[r2SCAN+rVV10] 2H-Se2W: exfoliation energy = 23.2 meV/Å²